Computed values

When V5MnRu6 (Cmmm) is calculated with WC (remark: not the ground state; doubtful: it includes the strain energy of another functional's geometry), the enthalpy of formation is -0.22 eV atom⁻¹.
When Mg3CdO4 (Cmmm, orthorhombic) is calculated with LDA, the theoretical largest gap near EF is 2.151 eV and the theoretical HOMO-LUMO energy gap ΔEHL is 2.151 eV.